Computed values

FeTa(110) slab (No. 221), 8.6 Å thick film
functional: LDA
work function: 4.7 eV

Cu3Au-type Pt<sub>3</sub>V(311) slab, 5.8 Å thick film
functional: HSE06
net magnetic moment: 0.5 μB/atom

FrNa2SbS4 (I-42m), (100) surface, 7.3 Å film
functional: HSE06
mean distance to the nearest neighbour: 2.570 Å
distance between the film's outermost nuclei: 6.435 Å
shortest distance between two atoms: 2.306 Å

Al<sub>3</sub>Ti<sub>4</sub>(0001) slab (No. 176), 6.7 Å thick film
functional: HSE06
density of states within about 0.2 eV of the Fermi level: 0.715 states/eV per atom

GdO2 (C2/m), (010) surface, 5.8 Å film
functional: HSE06
remark: doubtful: it includes the strain energy of another functional's geometry
surface energy: 1.3 J/m2

VRbN<sub>2</sub> (No. 227), carbon dopant on a nitrogen site (C<sub>N</sub>), substitution level 1/16
functional: r²SCAN
remark: doubtful: the cell's symmetry or starting geometry may have kept it from a lower structure
substitution energy: 3.3 eV

ZnAgPS<sub>2</sub>O<sub>2</sub> (No. 5)
functional: PBEsol
density: 4.084 g/cm³
mean distance to the nearest neighbour: 1.883 Å
lattice constant a: 7.311 Å
lattice constant b: 8.485 Å
lattice constant c: 5.075 Å
β of the conventional cell: 129.1 °

GaPd<sub>2</sub>Ti<sub>2</sub>Sb(110) slab (No. 122), 8.5 Å thick film
functional: N12
surface energy: 1.6 J/m2

Be<sub>2</sub>MgP<sub>2</sub>(10-11) slab (No. 164), 14.0 Å thick film
functional: HSE06
theoretical smallest direct gap: 2.360 eV

CuAuV<sub>4</sub>C<sub>2</sub> (No. 187), neutral vanadium vacancy defect (Va<sub>V</sub>) (site 1 of 2), 32-atom simulation cell
functional: r²SCAN
density of states within about 0.4 eV of the Fermi level: 0.710 states/eV per atom

CeCoGe3 (I4mm), (100) surface, 4.3 Å film
functional: optPBE-vdW
remark: doubtful: it includes the strain energy of another functional's geometry
surface energy: 1.0 J/m2

ordered AlP<sub>0.4</sub>Sb<sub>0.6</sub>(11-20) slab (No. 160), 4.2 Å thick film
functional: HSE03
ionization energy: 5.8 eV

Zn<sub>6</sub>CuIr (No. 25), neutral antisite iridium on the zinc sublattice (IrZn) (site 3 of 4), 32-atom cell, chemical potentials of the pure elements
functional: PET-OMat-S (machine-learned potential)
formation energy: 0.1 eV

TaInBaO<sub>5</sub>, (110) surface slab, thickness: approx. 11 Å, indexing: ordered cell, substitution: Ra for outermost Ba
functional: HSE06
ionization energy: 6.1 eV

Ag3Cu (P4/nmm), (100) surface, 4.3 Å film
functional: r2SCAN+D3(BJ)-ATM
theoretical band gap: 0.0 eV

Pb<sub>2</sub>SrTe<sub>2</sub>Se (No. 12)
functional: HSE06
formation energy: -1.0 eV/atom

CuInSn (R-3m), (11-20) surface, 4.5 Å film
functional: vdW-DF-cx
remark: doubtful
density of states within about 0.2 eV of the Fermi level: 0.435 states/eV per atom

Ta2WB2 (P4/mbm)
functional: r²SCAN
volume: 12 Å³/atom

Bi<sub>3</sub>Ca<sub>4</sub>SbSe<sub>8</sub>F<sub>4</sub> (No. 107)
functional: rev-vdW-DF2
energy of mixing from CaBiSe2F and CaSbSe2F in the P4/nmm structure: 1.851 meV/atom

BaPtZn (P63/mmc)
functional: r²SCAN
lattice constant a: 4.434 Å
lattice constant c: 9.187 Å
density: 8.446 g/cm³
mean distance to the nearest neighbour: 2.853 Å
shortest distance between two atoms: 2.560 Å

ReWS<sub>4</sub> (No. 8)
functional: rev-vdW-DF2
formation energy: -0.7 eV/atom

Nb<sub>2</sub>AlZrC<sub>3</sub> (No. 8)
functional: PBEsol
volume: 13 Å³/atom

Sn3Ge3N8 (Imm2)
functional: rev-vdW-DF2
mean electron effective mass: 0.14 m_e

BaAg3In4 (P4/mmm), neutral In vacancy, 32-atom cell
functional: r²SCAN
density of states within about 0.4 eV of the Fermi level: 0.430 states/eV per atom

Hf3Ni2Si4 (C2/m), Ge substituting for Si (3-fold site), 1 in 12
functional: PBEsol
substitution energy: 0.6 eV

NpBaP<sub>2</sub>O<sub>8</sub> (No. 15)
functional: r²SCAN
largest spin moment on one atom: 3.023 μB

Y<sub>8</sub>C<sub>3</sub>N (No. 166)
functional: r2SCAN+SOC
remark: doubtful: it includes the strain energy of another functional's geometry
formation energy: -0.7 eV/atom

cubic lithium sulfide(110) slab, 10.1 Å thick film
functional: SevenNet-0 (machine-learned potential)
surface energy: 0.4 J/m2

ordered CaPb<sub>2</sub>Te<sub>1.5</sub>Se<sub>1.5</sub> (No. 47)
functional: N12-SX
median energy of the optical transitions: 3.399 eV

ordered YTe<sub>0.5</sub>Se<sub>0.5</sub> (No. 194), iodine dopant on a selenium site (ISe), substitution level 1/8
functional: r2SCAN+D3(BJ)-ATM+SOC
remark: doubtful: it includes the strain energy of another functional's geometry
substitution energy: 2.7 eV

Al<sub>2</sub>FeZr<sub>6</sub> (No. 189)
functional: HSE06
density of states within about 0.4 eV of the Fermi level: 0.800 states/eV per atom

NiLaSb(11-20) slab (No. 194), 4.4 Å thick film
functional: HSEsol
theoretical smallest direct gap: 0.684 eV